Calculated properties

Al2ZnSnN4 (space group Pm); DFT (PBEsol); crystal density: 5.127 g/cm3; avg. NN distance r_NN: 1.922 angstrom; cell parameter a: 5.276 angstrom; b-axis lattice constant: 3.237 angstrom; unit cell dimension c: 5.577 angstrom; angle β between the conventional lattice vectors a and c: 90.00 °
LiNbO3-type MgSiO3; r2SCAN meta-GGA; crystal density: 3.991 g/cm3; avg. NN distance r_NN: 1.804 angstrom; cell parameter a: 4.825 angstrom; unit cell dimension c: 12.43 angstrom; Si-site bond length averaged over the 6 nearest neighbours: 1.808 angstrom; vs measured: MgSiO3 (phase not stated): density = 3.19 g/cm³ (monoclinic)
InAlZn2 (space group P4/mmm); DFT (PBEsol); crystal density: 6.471 g/cm3; avg. NN distance r_NN: 2.808 angstrom; cell parameter a: 2.943 angstrom; unit cell dimension c: 8.074 angstrom; Zn-site bond length averaged over the 13 nearest neighbours: 2.972 angstrom
Na2SnF6 (space group P-31m); r2SCAN meta-GGA; crystal density: 3.822 g/cm3; avg. NN distance r_NN: 2.045 angstrom; cell parameter a: 5.430 angstrom; unit cell dimension c: 4.741 angstrom; Na-site bond length averaged over the 6 nearest neighbours: 2.277 angstrom; vs measured: Na2SnF6 (tetragonal): density = 3.64 g/cm³
Al4NP2As (space group Amm2); r2SCAN meta-GGA; crystal density: 2.964 g/cm3; avg. NN distance r_NN: 2.155 angstrom; cell parameter a: 3.706 angstrom; b-axis lattice constant: 7.466 angstrom; unit cell dimension c: 10.48 angstrom; average first-shell bond length around the Al site: 2.234 angstrom
Zn2SnSeS3 (space group Cm); HSE06 hybrid DFT; crystal density: 4.231 g/cm3; avg. NN distance r_NN: 2.381 angstrom; cell parameter a: 7.800 angstrom; b-axis lattice constant: 7.894 angstrom; unit cell dimension c: 6.624 angstrom; angle β between the conventional lattice vectors a and c: 125.2 °
BaPbSe2 (space group R-3m); r2SCAN meta-GGA; crystal density: 6.316 g/cm3; avg. NN distance r_NN: 3.181 angstrom; cell parameter a: 4.545 angstrom; unit cell dimension c: 22.16 angstrom; Ba-site bond length averaged over the 6 nearest neighbours: 3.267 angstrom
inverse spinel Zn2SnO4 (space group Imma); r2SCAN meta-GGA; crystal density: 6.420 g/cm3; avg. NN distance r_NN: 2.016 angstrom; cell parameter a: 5.996 angstrom; b-axis lattice constant: 6.236 angstrom; unit cell dimension c: 8.674 angstrom; average first-shell bond length around the Zn site: 2.070 angstrom; vs measured: Zn2SnO4 (spinel, Fd-3m): density = 6.393 g/cm³ (X-ray density)
Lu4Ti2MgZnN2 (space group I4/mmm); r2SCAN meta-GGA; crystal density: 8.387 g/cm3; avg. NN distance r_NN: 2.388 angstrom; cell parameter a: 6.603 angstrom; unit cell dimension c: 8.295 angstrom; Lu-site bond length averaged over the 2 nearest neighbours: 2.335 angstrom
ZrNbSi2 (space group P21/m); r2SCAN meta-GGA; crystal density: 6.065 g/cm3; avg. NN distance r_NN: 2.550 angstrom; cell parameter a: 5.179 angstrom; b-axis lattice constant: 3.763 angstrom; unit cell dimension c: 6.753 angstrom; angle β between the conventional lattice vectors a and c: 91.41 °
Sr2Al2Si2P5N (space group P1); r2SCAN meta-GGA; crystal density: 3.023 g/cm3; avg. NN distance r_NN: 2.213 angstrom; cell parameter a: 6.074 angstrom; b-axis lattice constant: 6.625 angstrom; unit cell dimension c: 6.884 angstrom; mean N–neighbor distance (2 nearest neighbors): 1.785 angstrom
YAl2N3 (space group Cmc21); r2SCAN meta-GGA; crystal density: 4.124 g/cm3; avg. NN distance r_NN: 1.946 angstrom; cell parameter a: 10.13 angstrom; b-axis lattice constant: 5.737 angstrom; unit cell dimension c: 5.126 angstrom; Y-site bond length averaged over the 4 nearest neighbours: 2.318 angstrom
ordered Ge0.25Si0.75O2 (space group C2/m); r2SCAN meta-GGA; crystal density: 4.827 g/cm3; avg. NN distance r_NN: 1.774 angstrom; cell parameter a: 8.467 angstrom; b-axis lattice constant: 5.454 angstrom; unit cell dimension c: 4.244 angstrom; angle β between the conventional lattice vectors a and c: 90.45 °
Ag2SbAlS4 (space group I-4); r2SCAN meta-GGA; crystal density: 4.234 g/cm3; avg. NN distance r_NN: 2.387 angstrom; cell parameter a: 5.820 angstrom; unit cell dimension c: 11.41 angstrom; S-site bond length averaged over the 4 nearest neighbours: 2.512 angstrom
CdZnPb2As4 (space group I-4); r2SCAN meta-GGA; crystal density: 6.545 g/cm3; avg. NN distance r_NN: 2.559 angstrom; cell parameter a: 6.074 angstrom; unit cell dimension c: 12.27 angstrom; As-site bond length averaged over the 4 nearest neighbours: 2.643 angstrom
ordered Sn0.4Si0.6 (space group Cm); r2SCAN meta-GGA; crystal density: 4.216 g/cm3; avg. NN distance r_NN: 2.458 angstrom; cell parameter a: 13.71 angstrom; b-axis lattice constant: 4.148 angstrom; unit cell dimension c: 10.18 angstrom; angle β between the conventional lattice vectors a and c: 118.9 °
Ge2HfO4 (space group P42/mbc); r2SCAN meta-GGA; crystal density: 5.907 g/cm3; avg. NN distance r_NN: 1.988 angstrom; cell parameter a: 8.427 angstrom; unit cell dimension c: 6.140 angstrom; Ge-site bond length averaged over the 3 nearest neighbours: 1.982 angstrom
HfSiCSn (space group P3m1); r2SCAN meta-GGA; crystal density: 7.463 g/cm3; avg. NN distance r_NN: 2.131 angstrom; cell parameter a: 3.333 angstrom; unit cell dimension c: 7.799 angstrom; Hf-site bond length averaged over the 4 nearest neighbours: 2.854 angstrom
HfZr2VN4 (space group P3m1); r2SCAN meta-GGA; crystal density: 8.755 g/cm3; avg. NN distance r_NN: 2.212 angstrom; cell parameter a: 3.079 angstrom; unit cell dimension c: 10.81 angstrom; V-site bond length averaged over the 6 nearest neighbours: 2.157 angstrom
Ca2LiO2Br (space group R-3m); r2SCAN meta-GGA; crystal density: 2.934 g/cm3; avg. NN distance r_NN: 2.159 angstrom; cell parameter a: 3.693 angstrom; unit cell dimension c: 28.60 angstrom; Ca-site bond length averaged over the 3 nearest neighbours: 2.266 angstrom
Cu2PbCl6 (space group R3); r2SCAN+D3(BJ); crystal density: 4.133 g/cm3; avg. NN distance r_NN: 2.236 angstrom; cell parameter a: 6.471 angstrom; unit cell dimension c: 18.18 angstrom; Pb-site bond length averaged over the 6 nearest neighbours: 2.683 angstrom
GeSe2 (space group Pbcn); DFT (PBEsol); crystal density: 5.623 g/cm3; avg. NN distance r_NN: 2.523 angstrom; cell parameter a: 5.693 angstrom; b-axis lattice constant: 6.676 angstrom; unit cell dimension c: 7.165 angstrom; Se-site bond length averaged over the 3 nearest neighbours: 2.642 angstrom; vs measured: GeSe2 (amorphous): density = 4.22 g/cm³
Cu2PbSeTe2 (space group Cmc21); r2SCAN meta-GGA; crystal density: 6.584 g/cm3; avg. NN distance r_NN: 2.519 angstrom; cell parameter a: 12.91 angstrom; b-axis lattice constant: 7.330 angstrom; unit cell dimension c: 7.128 angstrom; Pb-site bond length averaged over the 4 nearest neighbours: 2.922 angstrom
La3ScS6 (space group P3m1); r2SCAN meta-GGA; crystal density: 4.317 g/cm3; avg. NN distance r_NN: 2.771 angstrom; cell parameter a: 4.545 angstrom; unit cell dimension c: 14.06 angstrom; Sc-site bond length averaged over the 4 nearest neighbours: 2.620 angstrom
Ga2TaNbO8 (space group P2); r2SCAN meta-GGA; crystal density: 7.065 g/cm3; avg. NN distance r_NN: 1.921 angstrom; cell parameter a: 4.603 angstrom; b-axis lattice constant: 5.575 angstrom; unit cell dimension c: 4.959 angstrom; angle β between the conventional lattice vectors a and c: 90.70 °
In5N2P2As (space group R3m); r2SCAN meta-GGA; crystal density: 5.610 g/cm3; avg. NN distance r_NN: 2.349 angstrom; cell parameter a: 3.937 angstrom; unit cell dimension c: 48.90 angstrom; average first-shell bond length around the In site: 2.420 angstrom
PdCl4 (space group I41md); r2SCAN meta-GGA; crystal density: 3.604 g/cm3; avg. NN distance r_NN: 2.300 angstrom; cell parameter a: 7.830 angstrom; unit cell dimension c: 7.462 angstrom; average Cl nearest-neighbor distance: 2.312 angstrom
ZnTlAlSe3Te (space group P1); r2SCAN meta-GGA; crystal density: 5.613 g/cm3; avg. NN distance r_NN: 2.493 angstrom; cell parameter a: 5.703 angstrom; b-axis lattice constant: 5.722 angstrom; unit cell dimension c: 7.130 angstrom; Tl-site bond length averaged over the 4 nearest neighbours: 2.736 angstrom
MgTaCu2 (space group Fm-3m); r2SCAN meta-GGA; crystal density: 9.434 g/cm3; avg. NN distance r_NN: 2.668 angstrom; cell parameter a: 6.162 angstrom; Cu-site bond length averaged over the 8 nearest neighbours: 2.668 angstrom
NbNiCuAl (space group P63mc); r2SCAN meta-GGA; crystal density: 7.295 g/cm3; avg. NN distance r_NN: 2.478 angstrom; cell parameter a: 4.073 angstrom; unit cell dimension c: 7.675 angstrom; Nb-site bond length averaged over the 14 nearest neighbours: 2.811 angstrom
SrCaRuH6 (space group F-43m); r2SCAN meta-GGA; crystal density: 3.846 g/cm3; avg. NN distance r_NN: 1.913 angstrom; cell parameter a: 7.402 angstrom; mean Sr–neighbor distance (12 nearest neighbors): 2.621 angstrom; mean Ca–neighbor distance (12 nearest neighbors): 2.621 angstrom
Mg3Hf4Zr2 (space group P-1); DFT (PBEsol); crystal density: 8.046 g/cm3; avg. NN distance r_NN: 3.059 angstrom; cell parameter a: 5.500 angstrom; b-axis lattice constant: 5.501 angstrom; unit cell dimension c: 7.854 angstrom; mean Zr–neighbor distance (12 nearest neighbors): 3.143 angstrom